Formula & Symmetry & System & Theory & Highest spin magnetic moment among all atomic sites [Bohr magnetons] \\
\hline
(100) FeYF₆ surface & No. 12 & 5.2 Å film & DFT-LDA & 4.202 \\
(100) EuFCl surface & No. 129 & 10.1 Å film & r²SCAN & 6.859 \\